First-principles data

r²SCAN+rVV10 predicts that a CaFe2O4-type strontium yttrium oxide (001)/tetragonal tin dioxide (110) junction has an ideal work of separation of 1.16 J/m², a shortest nearest-neighbor distance across the interface of 2.04 Å and an interface dipole of -0.789 eV.
r²SCAN+rVV10 gives a tetragonal HfSiS(001)/cubic germanium telluride (110) junction (remark: this method failed a lab check: work of separation) an ideal work of separation of 0.346 J/m².
r²SCAN+rVV10 gives a tetragonal lanthanum oxytelluride (101)/cubic gallium arsenide (110) junction an ideal work of separation of 0.358 J/m², a shortest nearest-neighbor distance across the interface of 3.15 Å and an interface dipole of -0.955 eV.
r²SCAN+rVV10 gives a hexagonal Ti2AlC(0001)/rhombohedral aluminum fluoride (0001) junction (remark: this method failed a lab check: work of separation) an ideal work of separation of 2.32 J/m².